First-principles data

crystal & symmetry & system & theory & remark & result \\
\hline
trigonal ordered MgSe0.5Te0.5 & P3m1 & at 4.5 gigapascals & DFT (r2SCAN) & - & change in cell volume -8.459 % \\
monoclinic CsK2RbAu2P2 & Pm & - & hybrid DFT (HSE06) & - & shortest bond length from Rb to its first coordination sphere 3.458 angstrom; maximum distance from Rb to its first-shell neighbors 4.140 angstrom \\
CoPd3 & P4/mmm & -2% biaxial strain in the (001) plane & DFT (PBEsol) & without LO-TO splitting & highest-frequency Γ mode without LO–TO splitting 259 cm-1 \\
trigonal TlPbGaF6 (thallium lead gallium fluoride) & P3 & - & DFT (PBEsol) & - & formation enthalpy -2.35 eV/atom \\